| crystal | case | method | remark | E − E(0.75 rock-salt SrO + 0.25 rock-salt MgO) [meV per formula unit] |
|---|---|---|---|---|
| NaCl-type SrO with 4 Mg substituted for Sr per 16 formula units | one quasi-random cell, stress-free | PBEsol | not checked against measurements | 279.1 |